[DFT (r2SCAN)] KCu2NbS4 in Ama2, orthorhombic: net moment = 0.00 μB/atom
[r2SCAN+U] LaV15F48 in P-1, triclinic: largest atomic moment = 1.55 μB, magnetisation = 0.42 T, lead of parallel spins over the best other order = 1 meV per magnetic atom